Computed values

| Crystal | Space group | Functional | Result |
|---|---|---|---|
| Ti6Sn2C | P-3m1 | r2SCAN meta-GGA | shortest Ti–C bond length 2.10 Å; shortest Ti–Sn bond length 2.96 Å |
| Rb2K2Sb2O5 | Cm | r2SCAN meta-GGA | shortest Sb–O bond length 1.91 Å; shortest K–O bond length 2.62 Å; shortest Rb–O bond length 2.93 Å |
| BaPbSi3O9 | P-6c2 | r2SCAN meta-GGA | shortest Si–O bond length 1.61 Å; shortest Pb–O bond length 2.14 Å; shortest Ba–O bond length 2.75 Å |
| SrAu2Si2 | I4/mmm | r2SCAN meta-GGA | shortest Au–Si bond length 2.52 Å; shortest Sr–Si bond length 3.43 Å |
| TaMoSb | P4/nmm | r2SCAN+rVV10 | shortest Ta–Mo bond length 2.78 Å; shortest Mo–Sb bond length 2.83 Å |
| Rb4K3AgF8 | R-3m | r2SCAN meta-GGA | shortest Ag–F bond length 2.59 Å; shortest K–F bond length 2.65 Å; shortest Rb–F bond length 2.76 Å |
| Tl2InAlSe4 | C2 | r2SCAN+rVV10 | shortest Al–Se bond length 2.39 Å; shortest In–Se bond length 2.59 Å; shortest Tl–Se bond length 3.15 Å |
| Sr5N2Se2 | C2/m | r2SCAN+rVV10 | shortest Sr–N bond length 2.48 Å; shortest Sr–Se bond length 3.04 Å |
| KIn2Sn2Br7 | Imm2 | r2SCAN+rVV10 | shortest Sn–Br bond length 2.70 Å; shortest In–Br bond length 2.97 Å; shortest K–Br bond length 3.45 Å |
| hexagonal close-packed lanthanum | - | r2SCAN meta-GGA | shortest La–La distance 3.79 Å |
| Sr8Cr3N8 | C2/m | r2SCAN meta-GGA | shortest Cr–N bond length 1.70 Å; shortest Sr–N bond length 2.53 Å |
| BaSrIn | C2/m | r2SCAN meta-GGA | shortest In–In distance 3.07 Å; shortest Sr–In bond length 3.41 Å; shortest Ba–In bond length 3.59 Å |